Calculations on Zn$_2$Cd$_2$STe$_3$ (C2) with MACE-MPA-0 (machine-learned potential) (remark: without LO-TO splitting) yield a highest zone-center phonon of 250 cm-1.

Calculations on Nb$_2$PdSi$_2$ (Immm) (-0.75% axial strain in the [100] direction) with HSE yield a computed band gap of 0.00 eV.

Calculations on AlTaO$_4$ (Cmmm) with WC (remark: doubtful: it includes the strain energy of another functional's geometry) yield a formation energy of -3.00 eV/atom.

Calculations on GaSb$_3$Se$_3$Te$_3$ (Pm) with rVV10 yield a volume of 30.0 Å³/atom.